Simulation summary

BiTh₃Se₄I (Pm) | HSEsol | calculated band gap: 0.29 eV